{"compound": "a shorted capacitor of wurtzite Al0.86Sc0.14N (0001) between Nb-ended NbN(111) electrodes", "system": "8 cation planes thick, ordered alloy with zigzag chains of the rarer cation, rock-salt NbN strained to fit the film, abrupt single-domain model", "method": "spin-polarized r²SCAN+rVV10 on geometries relaxed without spin", "remark": "the same calculation in HSE06 missed its lab check", "electron injection barrier at the electrode from which the polarization points away [eV]": 1.07, "electron Schottky barrier height with polarization pointing toward the interface [eV]": 2.08, "depth of the valence-band maximum below the electrode Fermi level (P away from the interface) [eV]": 2.89, "hole Schottky barrier height with polarization pointing toward the interface [eV]": 1.88}
{"compound": "amorphous indium zinc oxide with an atomic In:Zn ratio of 2:1", "system": "O atom (neighbours Zn at 2.02 Å (which has 4 O), In at 2.20 Å (6 O), In at 2.20 Å (5 O), In at 2.34 Å (6 O)), defect-free, quenched sample 6, 1 eV broadening, energy scale calibrated to ZnO's measured peak", "method": "LAK with a full core hole on r²SCAN geometries", "remark": "not checked against measurements; a learned potential made the glass", "cross section at the 1st of 3 maxima in the O K-edge NEXAFS spectrum [Mb]": 1.09, "absolute height of the 2nd of 3 peaks in the oxygen K-edge absorption spectrum [Mb]": 0.82, "O K-edge absorption cross section at the 3rd of 3 peaks [Mb]": 0.67}